Compound, System, Functional, Remark, Result
Bi-on-Ge or Bi-on-Si substitutional defect at the interface of SiO₂ on (001) Si₀.₅Ge₀.₅, incorporated dose: 1.62x10^14 at/cm2, HSE06, energies inside the insulator are largely the cost of charging the slab; an idealized interface; this method failed its lab check, "ΔE (substituting for Ge in bulk Si₀.₅Ge₀.₅, relative to the main interface site) 0.00 eV; E(Si site, Si₀.₅Ge₀.₅ atomic layer 3) − E(main interface site) 0.08 eV; E(Ge site, Si₀.₅Ge₀.₅ atomic layer 3) − E(main interface site) 0.00 eV"
"Be substituting for Ga at the Al(001)/GaAs(001) interface, As-terminated", incorporated dose: 1.56x10^14 at/cm2, HSE06, an idealized interface; the same calculation in r2SCAN failed its lab check on Si and Ge, "ΔE (substituting for Ga in bulk GaAs, relative to the main interface site) 0.50 eV; relative energy for Ga-site substitution in the fourth GaAs atomic layer (main interface site = 0) 0.19 eV; energy at the Ga site in the second atomic layer of GaAs relative to the main interface site 0.00 eV"
Si(111)/PtSi(110) heterointerface with B atoms occupying Si sites, incorporated dose: 1.3x10^14 at/cm2, r²SCAN, an idealized interface; this method failed its lab check, "relative energy E_rel on an interior Si lattice site (main interface site taken as zero) 0.81 eV; energy for Si-site substitution in the sixth atomic plane of Si with respect to the main interfacial site 0.71 eV; E_rel (substitutional, Si atomic layer 3, main interface site = 0) 0.49 eV; energy change on moving the impurity from the main interface site to a substitutional site in the second atomic layer of Si 0.36 eV; energy with respect to the main interfacial site when replacing Si in the first atomic layer of silicon 0.00 eV; energy of the Si-site substitutional defect in the first atomic layer on the PtSi side, relative to the primary interface site 0.22 eV"
Mn in place of Al or Ga at the interface of Al0.25Ga0.75As on GaAs(001), 1.56×10¹⁴ per cm², r²SCAN, -, "ΔE (substituting for Ga in bulk Al₀.₂₅Ga₀.₇₅As, relative to the main interface site) 0.02 eV; ΔE (substituting for Al in bulk Al₀.₂₅Ga₀.₇₅As, relative to the main interface site) 0.02 eV"